Relaxed structures from a DFT study of these cases:
- tris(acetylacetonato)iridium adsorbed on bare TiN(100)
- the reaction Ir(acac)3 → IrC5H7O2* + C5H7O2* + C5H7O2* (in which further bonds part too; Ir(acac)3 = tris(acetylacetonato)iridium) on bare TiN(100)

They can include metastable forms and reference structures, such as a clean host or a free molecule. Learned potentials proposed many of the starting structures, and made any amorphous part.

A slab (C15H21IrN80O6Ti80), relaxed in r2SCAN+rVV10 with the first 80 atoms held:
203
Lattice="13.3585 0 0 0 13.3585 0 0 0 30" pbc="T T F"
N 0 0 6
N 6.679 0 6
Ti 4.676 0.668 6
Ti 11.355 0.668 6
N 2.672 1.336 6
N 9.351 1.336 6
Ti 0.668 2.004 6
Ti 7.347 2.004 6
N 5.343 2.672 6
N 12.023 2.672 6
Ti 3.34 3.34 6
Ti 10.019 3.34 6
N 1.336 4.008 6
N 8.015 4.008 6
Ti 6.011 4.676 6
Ti 12.691 4.676 6
N 4.008 5.343 6
N 10.687 5.343 6
Ti 2.004 6.011 6
Ti 8.683 6.011 6
N 0 6.679 6
N 6.679 6.679 6
Ti 4.676 7.347 6
Ti 11.355 7.347 6
N 2.672 8.015 6
N 9.351 8.015 6
Ti 0.668 8.683 6
Ti 7.347 8.683 6
N 5.343 9.351 6
N 12.023 9.351 6
Ti 3.34 10.019 6
Ti 10.019 10.019 6
N 1.336 10.687 6
N 8.015 10.687 6
Ti 6.011 11.355 6
Ti 12.691 11.355 6
N 4.008 12.023 6
N 10.687 12.023 6
Ti 2.004 12.691 6
Ti 8.683 12.691 6
Ti 0 0 8.112
Ti 6.679 0 8.112
N 4.676 0.668 8.112
N 11.355 0.668 8.112
Ti 2.672 1.336 8.112
Ti 9.351 1.336 8.112
N 0.668 2.004 8.112
N 7.347 2.004 8.112
Ti 5.343 2.672 8.112
Ti 12.023 2.672 8.112
N 3.34 3.34 8.112
N 10.019 3.34 8.112
Ti 1.336 4.008 8.112
Ti 8.015 4.008 8.112
N 6.011 4.676 8.112
N 12.691 4.676 8.112
Ti 4.008 5.343 8.112
Ti 10.687 5.343 8.112
N 2.004 6.011 8.112
N 8.683 6.011 8.112
Ti 0 6.679 8.112
Ti 6.679 6.679 8.112
N 4.676 7.347 8.112
N 11.355 7.347 8.112
Ti 2.672 8.015 8.112
Ti 9.351 8.015 8.112
N 0.668 8.683 8.112
N 7.347 8.683 8.112
Ti 5.343 9.351 8.112
Ti 12.023 9.351 8.112
N 3.34 10.019 8.112
N 10.019 10.019 8.112
Ti 1.336 10.687 8.112
Ti 8.015 10.687 8.112
N 6.011 11.355 8.112
N 12.691 11.355 8.112
Ti 4.008 12.023 8.112
Ti 10.687 12.023 8.112
N 2.004 12.691 8.112
N 8.683 12.691 8.112
Ti 4.665 0.653 10.237
Ti 11.384 0.658 10.237
N 9.357 1.333 10.247
Ti 0.669 1.96 10.224
Ti 7.335 1.984 10.243
N 5.339 2.667 10.245
N 12.023 2.671 10.235
Ti 3.336 3.322 10.229
Ti 10.014 3.338 10.229
N 1.336 4.005 10.23
N 8.012 4.002 10.238
Ti 6.012 4.677 10.225
Ti 12.691 4.678 10.22
N 4.005 5.336 10.235
N 10.685 5.34 10.235
Ti 2.009 6.024 10.214
Ti 8.684 6.015 10.221
N 0 6.678 10.234
N 6.679 6.68 10.236
Ti 4.673 7.339 10.218
Ti 11.353 7.34 10.221
N 2.674 8.023 10.235
N 9.352 8.017 10.236
Ti 0.665 8.677 10.224
Ti 7.347 8.684 10.221
N 5.344 9.355 10.23
N 12.026 9.356 10.24
Ti 3.344 10.035 10.23
Ti 10.023 10.018 10.228
N 1.338 10.689 10.244
N 8.015 10.689 10.234
Ti 6.011 11.388 10.237
Ti 12.704 11.382 10.23
N 10.685 12.025 10.246
Ti 1.998 12.708 10.232
Ti 8.668 12.699 10.24
N 6.674 0.004 10.257
N 2.674 1.333 10.273
N 4.001 12.024 10.263
N 0.003 13.356 10.273
Ti 9.351 1.338 12.239
N 0.668 2.074 12.237
Ti 5.334 2.681 12.242
Ti 12.016 2.691 12.228
Ti 1.338 4.012 12.215
Ti 8.017 4.007 12.233
Ti 4.004 5.345 12.229
Ti 10.684 5.346 12.232
Ti 0.001 6.679 12.23
Ti 6.679 6.678 12.232
Ti 2.676 8.015 12.229
Ti 9.352 8.013 12.232
Ti 5.343 9.347 12.218
Ti 12.02 9.343 12.232
Ti 1.337 10.672 12.237
Ti 8.025 10.678 12.226
Ti 10.693 12.015 12.237
N 6.019 11.316 12.292
N 12.676 11.317 12.345
N 2.005 12.652 12.321
Ti 6.662 0.013 12.362
N 4.661 0.685 12.35
N 11.365 0.671 12.405
Ti 2.678 1.338 12.401
N 7.357 2.026 12.368
N 3.335 3.348 12.382
N 10.016 3.34 12.397
N 6.009 4.679 12.39
N 12.69 4.68 12.377
N 2.005 6.015 12.381
N 8.681 6.013 12.388
N 4.676 7.344 12.384
N 11.355 7.343 12.389
N 0.669 8.678 12.388
N 7.349 8.679 12.38
N 3.342 10.005 12.373
N 10.022 10.017 12.396
Ti 4.005 12.011 12.357
N 8.684 12.688 12.405
Ti 0.024 0.012 12.527
O 2.102 1.06 14.392
C 0.712 0.936 14.523
O 4.426 12.166 14.493
H 0.441 3.082 14.552
H 5.981 10.124 14.592
C 5.733 12.258 14.74
C 6.4 0.118 14.936
H 12.322 2.146 14.894
H 7.493 11.022 14.933
C 0.123 13.052 14.928
C 0.052 2.185 15.043
H 6.275 3.419 15.002
H 0.307 9.823 14.997
H 12.397 13.078 15.012
H 7.477 0.052 15.067
C 6.412 10.984 15.11
H 7.702 2.379 15.18
C 5.816 1.346 15.335
H 12.233 10.799 15.371
C 0.73 11.892 15.391
C 6.686 2.552 15.532
C 13.284 10.646 15.615
O 4.587 1.513 15.658
O 1.989 11.768 15.684
Ir 3.247 13.344 15.71
H 0.235 2.305 16.115
H 6.251 10.82 16.181
H 6.703 2.815 16.594
H 0.017 10.324 16.656
O 2.153 1.019 17.018
O 4.32 12.343 17.086
C 2.292 0.869 18.277
C 4.113 12.5 18.335
H 0.338 1.49 18.848
H 1.529 2.781 18.821
C 3.183 0.004 18.923
H 4.83 10.597 18.962
H 6.039 11.872 18.993
C 1.374 1.735 19.091
C 4.992 11.648 19.206
H 3.152 0.009 20.003
H 1.531 1.61 20.159
H 4.8 11.805 20.265

A slab (C15H21IrN80O6Ti80), relaxed in r2SCAN+rVV10 with the first 80 atoms held:
203
Lattice="13.3585 0 0 0 13.3585 0 0 0 30" pbc="T T F"
N 0 0 6
N 6.679 0 6
Ti 4.676 0.668 6
Ti 11.355 0.668 6
N 2.672 1.336 6
N 9.351 1.336 6
Ti 0.668 2.004 6
Ti 7.347 2.004 6
N 5.343 2.672 6
N 12.023 2.672 6
Ti 3.34 3.34 6
Ti 10.019 3.34 6
N 1.336 4.008 6
N 8.015 4.008 6
Ti 6.011 4.676 6
Ti 12.691 4.676 6
N 4.008 5.343 6
N 10.687 5.343 6
Ti 2.004 6.011 6
Ti 8.683 6.011 6
N 0 6.679 6
N 6.679 6.679 6
Ti 4.676 7.347 6
Ti 11.355 7.347 6
N 2.672 8.015 6
N 9.351 8.015 6
Ti 0.668 8.683 6
Ti 7.347 8.683 6
N 5.343 9.351 6
N 12.023 9.351 6
Ti 3.34 10.019 6
Ti 10.019 10.019 6
N 1.336 10.687 6
N 8.015 10.687 6
Ti 6.011 11.355 6
Ti 12.691 11.355 6
N 4.008 12.023 6
N 10.687 12.023 6
Ti 2.004 12.691 6
Ti 8.683 12.691 6
Ti 0 0 8.112
Ti 6.679 0 8.112
N 4.676 0.668 8.112
N 11.355 0.668 8.112
Ti 2.672 1.336 8.112
Ti 9.351 1.336 8.112
N 0.668 2.004 8.112
N 7.347 2.004 8.112
Ti 5.343 2.672 8.112
Ti 12.023 2.672 8.112
N 3.34 3.34 8.112
N 10.019 3.34 8.112
Ti 1.336 4.008 8.112
Ti 8.015 4.008 8.112
N 6.011 4.676 8.112
N 12.691 4.676 8.112
Ti 4.008 5.343 8.112
Ti 10.687 5.343 8.112
N 2.004 6.011 8.112
N 8.683 6.011 8.112
Ti 0 6.679 8.112
Ti 6.679 6.679 8.112
N 4.676 7.347 8.112
N 11.355 7.347 8.112
Ti 2.672 8.015 8.112
Ti 9.351 8.015 8.112
N 0.668 8.683 8.112
N 7.347 8.683 8.112
Ti 5.343 9.351 8.112
Ti 12.023 9.351 8.112
N 3.34 10.019 8.112
N 10.019 10.019 8.112
Ti 1.336 10.687 8.112
Ti 8.015 10.687 8.112
N 6.011 11.355 8.112
N 12.691 11.355 8.112
Ti 4.008 12.023 8.112
Ti 10.687 12.023 8.112
N 2.004 12.691 8.112
N 8.683 12.691 8.112
Ti 4.678 0.676 10.221
Ti 11.352 0.658 10.227
N 2.674 1.338 10.235
N 9.351 1.335 10.239
Ti 0.672 2.005 10.22
Ti 7.348 2.003 10.224
N 5.346 2.675 10.237
N 12.025 2.67 10.233
Ti 3.343 3.339 10.221
Ti 10.022 3.344 10.227
N 1.337 4.014 10.242
N 8.016 4.008 10.238
Ti 6.011 4.677 10.225
Ti 12.688 4.689 10.23
N 4.003 5.347 10.247
N 10.69 5.346 10.222
Ti 1.998 6.032 10.244
Ti 8.697 6.007 10.23
N 6.678 6.68 10.241
Ti 11.368 7.349 10.244
Ti 4.654 7.358 10.241
N 9.353 8.017 10.246
Ti 0.671 8.669 10.239
Ti 7.338 8.685 10.23
N 5.341 9.35 10.23
Ti 3.34 9.998 10.228
Ti 10.028 10.02 10.238
N 1.337 10.686 10.239
N 8.016 10.684 10.24
Ti 6.008 11.348 10.232
Ti 12.683 11.347 10.22
N 4.007 12.021 10.237
N 10.686 12.02 10.228
Ti 2.007 12.695 10.22
Ti 8.686 12.685 10.228
N 0.001 13.357 10.232
N 6.68 13.356 10.24
N 0.001 6.68 10.26
N 2.664 8.015 10.258
N 12.027 9.348 10.256
Ti 0.013 0.003 12.223
Ti 6.681 0 12.235
Ti 2.673 1.337 12.232
Ti 9.35 1.336 12.234
Ti 5.345 2.672 12.234
Ti 12.027 2.655 12.219
Ti 1.343 4.005 12.234
Ti 8.013 4.002 12.232
Ti 4.006 5.346 12.245
Ti 10.684 5.336 12.238
Ti 6.687 6.673 12.231
Ti 9.354 8.02 12.239
Ti 5.337 9.344 12.245
Ti 1.34 10.701 12.231
Ti 8.009 10.688 12.235
Ti 4.008 12.035 12.225
Ti 10.689 12.023 12.235
N 12.703 4.658 12.346
Ti 13.343 6.677 12.314
N 0.662 8.69 12.338
Ti 12.048 9.353 12.302
N 3.333 10.042 12.339
N 12.699 11.368 12.336
N 4.677 0.67 12.39
N 11.36 0.667 12.393
N 0.671 2.003 12.391
N 7.349 2.003 12.392
N 3.342 3.339 12.389
N 10.022 3.33 12.385
N 6.013 4.675 12.391
N 2.004 5.996 12.389
N 8.679 6.011 12.396
N 4.678 7.339 12.366
N 11.343 7.346 12.375
Ti 2.642 8.019 12.36
N 7.349 8.681 12.392
N 10.016 10.018 12.391
N 6.009 11.359 12.395
N 2.007 12.695 12.387
N 8.681 12.69 12.394
H 11.801 4.723 14.313
H 4.353 9.767 14.425
H 10.186 5.536 14.487
O 2.382 8.194 14.546
H 5.503 8.376 14.519
H 10.741 11.01 14.505
H 11.535 12.617 14.743
O 12.808 9.688 14.773
O 12.911 6.87 14.902
C 11.139 5.273 14.979
C 4.665 8.898 15.01
C 11.428 11.595 15.124
C 3.494 7.988 15.234
C 12.748 10.892 15.243
C 11.817 6.507 15.489
H 10.853 4.621 15.807
Ir 0.66 8.353 15.772
C 0.444 11.548 15.884
H 5.045 9.253 15.971
H 0.311 12.613 16.035
H 10.977 11.675 16.119
C 3.622 7.017 16.221
H 3.545 11.82 16.335
H 4.63 6.788 16.548
C 1.594 10.992 16.455
C 11.179 7.129 16.564
O 1.829 9.741 16.628
H 10.235 6.682 16.85
O 1.367 6.873 16.933
C 2.581 6.454 16.954
C 2.669 11.89 16.987
H 2.353 12.931 17.023
O 12.733 8.784 17.233
C 11.608 8.194 17.35
H 2.267 4.455 17.6
C 2.828 5.338 17.92
H 3.883 5.079 17.977
H 2.977 11.557 17.979
H 10.607 9.789 18.342
H 9.782 8.221 18.499
C 10.751 8.714 18.464
H 2.458 5.611 18.91
H 11.265 8.567 19.417

A slab (C15H21IrN80O6Ti80), relaxed in r2SCAN+rVV10 with the first 80 atoms held:
203
Lattice="13.3585 0 0 0 13.3585 0 0 0 30" pbc="T T F"
N 0 0 6
N 6.679 0 6
Ti 4.676 0.668 6
Ti 11.355 0.668 6
N 2.672 1.336 6
N 9.351 1.336 6
Ti 0.668 2.004 6
Ti 7.347 2.004 6
N 5.343 2.672 6
N 12.023 2.672 6
Ti 3.34 3.34 6
Ti 10.019 3.34 6
N 1.336 4.008 6
N 8.015 4.008 6
Ti 6.011 4.676 6
Ti 12.691 4.676 6
N 4.008 5.343 6
N 10.687 5.343 6
Ti 2.004 6.011 6
Ti 8.683 6.011 6
N 0 6.679 6
N 6.679 6.679 6
Ti 4.676 7.347 6
Ti 11.355 7.347 6
N 2.672 8.015 6
N 9.351 8.015 6
Ti 0.668 8.683 6
Ti 7.347 8.683 6
N 5.343 9.351 6
N 12.023 9.351 6
Ti 3.34 10.019 6
Ti 10.019 10.019 6
N 1.336 10.687 6
N 8.015 10.687 6
Ti 6.011 11.355 6
Ti 12.691 11.355 6
N 4.008 12.023 6
N 10.687 12.023 6
Ti 2.004 12.691 6
Ti 8.683 12.691 6
Ti 0 0 8.112
Ti 6.679 0 8.112
N 4.676 0.668 8.112
N 11.355 0.668 8.112
Ti 2.672 1.336 8.112
Ti 9.351 1.336 8.112
N 0.668 2.004 8.112
N 7.347 2.004 8.112
Ti 5.343 2.672 8.112
Ti 12.023 2.672 8.112
N 3.34 3.34 8.112
N 10.019 3.34 8.112
Ti 1.336 4.008 8.112
Ti 8.015 4.008 8.112
N 6.011 4.676 8.112
N 12.691 4.676 8.112
Ti 4.008 5.343 8.112
Ti 10.687 5.343 8.112
N 2.004 6.011 8.112
N 8.683 6.011 8.112
Ti 0 6.679 8.112
Ti 6.679 6.679 8.112
N 4.676 7.347 8.112
N 11.355 7.347 8.112
Ti 2.672 8.015 8.112
Ti 9.351 8.015 8.112
N 0.668 8.683 8.112
N 7.347 8.683 8.112
Ti 5.343 9.351 8.112
Ti 12.023 9.351 8.112
N 3.34 10.019 8.112
N 10.019 10.019 8.112
Ti 1.336 10.687 8.112
Ti 8.015 10.687 8.112
N 6.011 11.355 8.112
N 12.691 11.355 8.112
Ti 4.008 12.023 8.112
Ti 10.687 12.023 8.112
N 2.004 12.691 8.112
N 8.683 12.691 8.112
N 6.677 0.004 10.238
Ti 4.661 0.693 10.212
Ti 11.359 0.667 10.228
N 9.345 1.338 10.239
Ti 0.687 1.992 10.214
Ti 7.334 2.045 10.228
N 12.024 2.673 10.237
Ti 3.357 3.326 10.233
Ti 10.002 3.347 10.21
N 1.343 4.011 10.243
Ti 6.016 4.653 10.223
Ti 12.693 4.677 10.229
N 10.685 5.346 10.233
Ti 2.011 6.036 10.216
Ti 8.665 5.987 10.225
N 0.003 6.677 10.236
Ti 11.364 7.349 10.225
Ti 4.669 7.363 10.236
N 9.347 8.012 10.24
Ti 0.682 8.673 10.221
Ti 7.329 8.699 10.212
N 12.026 9.351 10.236
Ti 3.349 9.993 10.22
Ti 10.018 10.027 10.223
N 1.339 10.689 10.239
N 8.012 10.69 10.234
Ti 6.002 11.333 10.225
Ti 12.683 11.357 10.226
N 4.006 12.023 10.241
N 10.686 12.027 10.235
Ti 2.009 12.71 10.228
Ti 8.687 12.685 10.226
N 0.002 13.357 10.234
N 2.672 1.337 10.261
N 5.338 2.664 10.279
N 8.021 4.008 10.279
N 4.005 5.346 10.274
N 6.676 6.686 10.268
N 2.672 8.015 10.264
N 5.342 9.35 10.263
Ti -0.001 0.001 12.231
Ti 9.357 1.336 12.225
Ti 12.031 2.671 12.221
Ti 1.325 4.003 12.228
N 6.007 4.655 12.164
Ti 10.696 5.345 12.221
Ti 0 6.682 12.233
Ti 9.369 8.021 12.223
Ti 12.019 9.353 12.229
Ti 1.33 10.686 12.223
Ti 8.013 10.688 12.231
Ti 4.009 12.026 12.227
Ti 10.683 12.025 12.236
Ti 6.693 13.347 12.212
N 4.679 0.644 12.295
N 0.648 2.011 12.348
N 10.033 3.337 12.323
Ti 6.688 6.722 12.328
N 4.668 7.363 12.301
N 3.325 10.046 12.325
N 11.354 0.671 12.395
Ti 2.65 1.345 12.394
N 7.357 1.995 12.363
N 3.329 3.349 12.351
N 12.69 4.673 12.396
Ti 3.988 5.353 12.353
N 2.007 5.992 12.367
N 8.706 6.031 12.353
N 11.357 7.351 12.39
Ti 2.67 8.038 12.414
N 0.648 8.692 12.355
N 7.364 8.671 12.36
Ti 5.327 9.372 12.413
N 10.019 10.022 12.392
N 6.018 11.375 12.363
N 12.689 11.356 12.391
N 1.995 12.668 12.354
N 8.684 12.694 12.392
Ti 5.323 2.635 12.492
Ti 8.025 4.008 12.51
Ir 6.024 4.858 14.081
O 2.581 1.242 14.417
O 2.706 8.038 14.401
O 5.299 9.29 14.401
O 5.221 2.183 14.46
O 8.305 3.987 14.566
H 7.465 0.886 14.995
H 10.835 4.929 14.977
H 10.714 3.194 15.231
C 3.012 0.486 15.34
C 5.386 1.245 15.299
H 1.459 12.398 15.272
C 3.139 7.575 15.501
C 5.406 8.633 15.48
C 10.412 4.162 15.641
C 8.914 4.274 15.646
H 2.129 5.719 15.585
H 7.405 7.953 15.597
C 4.352 0.41 15.748
C 6.779 1.062 15.832
H 7.203 9.649 16.045
C 1.979 12.995 16.027
O 5.996 5.081 16.075
C 4.386 7.87 16.06
C 6.759 8.657 16.137
C 2.226 6.613 16.209
H 7.112 1.996 16.294
H 1.231 7.053 16.303
H 6.855 0.243 16.546
H 1.232 0.288 16.488
H 4.596 13.048 16.518
H 10.845 4.298 16.63
C 8.25 4.663 16.816
H 2.401 12.336 16.784
C 6.889 4.972 16.983
H 4.623 7.374 16.989
H 2.598 6.319 17.188
H 6.727 8.354 17.182
H 8.862 4.753 17.704
C 6.382 5.252 18.372
H 6.055 6.293 18.445
H 5.505 4.631 18.563
H 7.133 5.064 19.136

A slab (C15H21IrN80O6Ti80), relaxed in r2SCAN+rVV10 with the first 80 atoms held:
203
Lattice="13.3585 0 0 0 13.3585 0 0 0 30" pbc="T T F"
N 0 0 6
N 6.679 0 6
Ti 4.676 0.668 6
Ti 11.355 0.668 6
N 2.672 1.336 6
N 9.351 1.336 6
Ti 0.668 2.004 6
Ti 7.347 2.004 6
N 5.343 2.672 6
N 12.023 2.672 6
Ti 3.34 3.34 6
Ti 10.019 3.34 6
N 1.336 4.008 6
N 8.015 4.008 6
Ti 6.011 4.676 6
Ti 12.691 4.676 6
N 4.008 5.343 6
N 10.687 5.343 6
Ti 2.004 6.011 6
Ti 8.683 6.011 6
N 0 6.679 6
N 6.679 6.679 6
Ti 4.676 7.347 6
Ti 11.355 7.347 6
N 2.672 8.015 6
N 9.351 8.015 6
Ti 0.668 8.683 6
Ti 7.347 8.683 6
N 5.343 9.351 6
N 12.023 9.351 6
Ti 3.34 10.019 6
Ti 10.019 10.019 6
N 1.336 10.687 6
N 8.015 10.687 6
Ti 6.011 11.355 6
Ti 12.691 11.355 6
N 4.008 12.023 6
N 10.687 12.023 6
Ti 2.004 12.691 6
Ti 8.683 12.691 6
Ti 0 0 8.112
Ti 6.679 0 8.112
N 4.676 0.668 8.112
N 11.355 0.668 8.112
Ti 2.672 1.336 8.112
Ti 9.351 1.336 8.112
N 0.668 2.004 8.112
N 7.347 2.004 8.112
Ti 5.343 2.672 8.112
Ti 12.023 2.672 8.112
N 3.34 3.34 8.112
N 10.019 3.34 8.112
Ti 1.336 4.008 8.112
Ti 8.015 4.008 8.112
N 6.011 4.676 8.112
N 12.691 4.676 8.112
Ti 4.008 5.343 8.112
Ti 10.687 5.343 8.112
N 2.004 6.011 8.112
N 8.683 6.011 8.112
Ti 0 6.679 8.112
Ti 6.679 6.679 8.112
N 4.676 7.347 8.112
N 11.355 7.347 8.112
Ti 2.672 8.015 8.112
Ti 9.351 8.015 8.112
N 0.668 8.683 8.112
N 7.347 8.683 8.112
Ti 5.343 9.351 8.112
Ti 12.023 9.351 8.112
N 3.34 10.019 8.112
N 10.019 10.019 8.112
Ti 1.336 10.687 8.112
Ti 8.015 10.687 8.112
N 6.011 11.355 8.112
N 12.691 11.355 8.112
Ti 4.008 12.023 8.112
Ti 10.687 12.023 8.112
N 2.004 12.691 8.112
N 8.683 12.691 8.112
N 6.681 -0.001 10.243
Ti 4.675 0.677 10.201
Ti 11.371 0.665 10.242
N 2.67 1.337 10.247
N 9.345 1.336 10.24
Ti 0.665 1.984 10.219
Ti 7.318 2.006 10.238
N 12.019 2.673 10.228
Ti 3.36 3.328 10.211
Ti 10.011 3.339 10.229
N 1.337 4.014 10.232
N 8.01 4.003 10.246
Ti 6.009 4.657 10.233
Ti 12.679 4.675 10.223
N 4.007 5.342 10.237
N 10.683 5.342 10.238
Ti 2.01 6.041 10.218
Ti 8.683 6.007 10.229
N -0.001 6.684 10.237
N 6.674 6.674 10.24
Ti 4.661 7.35 10.224
Ti 11.351 7.346 10.225
N 9.354 8.013 10.236
Ti 0.693 8.694 10.239
Ti 7.358 8.675 10.223
N 5.346 9.349 10.234
N 12.031 9.355 10.245
Ti 3.321 10.014 10.222
Ti 10.02 10.018 10.22
N 8.015 10.687 10.233
Ti 6.007 11.362 10.212
N 4.008 12.017 10.245
N 10.692 12.022 10.243
Ti 2.016 12.694 10.247
Ti 8.682 12.693 10.223
N 5.339 2.669 10.264
N 2.674 8.018 10.262
N 1.34 10.697 10.261
Ti 12.716 11.369 10.252
N 0.009 13.356 10.258
N 4.686 0.634 12.2
Ti 9.353 1.33 12.232
Ti 12.015 2.687 12.228
Ti 1.324 4.025 12.207
Ti 7.997 3.996 12.247
Ti 4.011 5.343 12.229
Ti 10.684 5.342 12.236
Ti 6.681 6.681 12.232
Ti 13.355 6.69 12.229
Ti 9.351 8.015 12.233
Ti 5.351 9.336 12.221
Ti 12.014 9.351 12.238
Ti 8.015 10.683 12.225
Ti 10.676 12.012 12.236
Ti 6.684 0.007 12.272
Ti 13.302 0.038 12.323
Ti 2.667 1.405 12.342
N 0.671 2.041 12.333
N 3.32 3.375 12.312
N 3.368 10.021 12.309
Ti 1.333 10.626 12.336
N 6.035 11.336 12.327
Ti 4.083 11.987 12.335
N 11.336 0.674 12.394
N 7.343 2.001 12.402
Ti 5.315 2.629 12.42
N 10.009 3.342 12.392
N 6.004 4.667 12.405
N 12.686 4.684 12.395
N 1.999 6.003 12.362
N 8.68 6.008 12.391
N 4.695 7.339 12.369
N 11.35 7.346 12.389
Ti 2.703 8.013 12.389
N 0.648 8.677 12.36
N 7.353 8.676 12.39
N 10.019 10.016 12.391
N 12.678 11.35 12.394
N 2.002 12.693 12.409
N 8.681 12.687 12.396
O 3.13 1.423 14.287
O 2.595 8.154 14.41
O 4.234 12.141 14.397
O 0.455 0.33 14.534
O 1.564 10.912 14.518
Ir 2.35 12.9 14.501
C 4.483 1.868 14.562
H 12.506 2.818 14.658
H 11.486 1.362 14.76
H 6.535 11.066 14.919
C 5.308 12.824 14.912
C 5.405 0.824 14.975
H 3.764 3.822 15.117
H 1.537 5.874 15.079
C 12.247 1.944 15.282
C 1.683 7.988 15.272
C 0.788 10.356 15.417
H 12.518 11.719 15.413
C 0.118 1.124 15.51
H 6.295 1.193 15.479
C 4.398 3.033 15.531
C 6.274 11.899 15.581
H 5.392 3.455 15.707
C 0.804 8.997 15.715
C 1.582 6.616 15.882
H 7.187 12.42 15.873
C 13.169 11.225 16.139
H 11.844 2.335 16.215
H 2.5 6.41 16.442
H 3.971 2.74 16.501
H 0.727 6.502 16.545
H 0.076 8.686 16.453
H 5.814 11.462 16.474
O 2.649 13.092 16.483
C 0.805 1.247 16.715
H 0.326 12.013 16.691
H 12.566 10.646 16.835
C 1.955 0.572 17.159
H 0.372 1.942 17.421
H 3.491 1.158 18.505
C 2.46 0.799 18.551
H 1.851 1.514 19.1
H 2.479 13.209 19.092
